According to GGA-PBEsol, the band of the Si-O stretch of O bonded to Hf and Si (mixed with the bend of OH bonded to Hf and Si; one mode per cell) at the reacting site after the step O-H* + HfCl4 → O-HfCl3* + HCl on hydroxylated α-quartz SiO₂(101̄0) with 7.6 vicinal Si–OH per nm² (1.3 nm² cell) (remark: such values missed their lab check in r2SCAN+rVV10; the product may have lower forms) has a harmonic normal-mode frequency of 1043 cm⁻¹.